{"formula": "V2O5 (vanadium pentoxide)", "sg": "P4/nmm", "xc": "r2SCAN+rVV10", "self-trapping energy E_ST for electrons [eV]": 0.04, "separation between the self-trapped electron level and the bottom of the conduction band [eV]": 0.77}
{"formula": "alpha-strontium metatantalate", "xc": "r²SCAN", "remark": "no self-trapped carrier was found", "self-trapping energy E_ST for electrons [eV]": 0.00, "self-trapping energy of a metal- or metalloid-centered electron polaron [eV]": 0.00}
{"formula": "Pb2TiO6", "sg": "Pbcn", "xc": "r2SCAN+rVV10", "remark": "no self-trapped carrier was found", "self-trapping energy E_ST for electrons [eV]": 0.00}